First-principles data

Mn3SiB [P-6m2] / DFT-r2SCAN / incompressibility 149 GPa
ordered In$_{0.5}$Al$_{1.5}$O$_3$ [R$\bar{3}$, no. 148] / DFT-r2SCAN / formation energy from the elements -2.9 eV per atom
nickel beryllium aluminum silicide (Ni$_{12}$Be$_5$AlSi$_6$) [P3, no. 143], (01$\bar{1}$2) surface, non-spin-polarized / DFT-r2SCAN / surface energy per unit area 2.2 J m-2
V$_4$Ni$_5$ intermetallic [I4/mmm, no. 139] / DFT-r2SCAN / maximum local magnetic moment 0.62 μB / volume magnetization μ$_{0M}$ 0.00 T / magnitude of the spin polarisation of the Fermi-level density of states 0.00 % / energy change from FM to the most stable non-FM ordering -6 meV per magnetic atom
yttrium molybdenum nitride (YMo$_2$N$_3$) [I$\bar{4}$m2, no. 119] / DFT-r2SCAN / formation energy from the elements -0.8 eV per atom
Cu2NiIn [P3m1] / DFT-r2SCAN / D$_{calc}$ 8.77 g/cc / decomposition energy (negative if stable) 19 meV per atom / cohesive energy of the solid 3.80 eV per atom / density of states at the Fermi level 0.33 per eV per atom
Ni$_5$SiB$_2$ (001) [I4/mcm, no. 140], non-spin-polarized / DFT-r2SCAN / workfunction 5.0 eV
indium(III) selenide [R3m, no. 160] / r2SCAN+rVV10 / D$_{calc}$ 5.68 g/cc / cohesive energy of the solid 3.36 eV per atom [experiment: In2Se3 (P63/mmc): density = 5.67 g/cm³; In2Se3 (phase not stated): cohesive energy = 3.05 eV per atom (heats of formation)]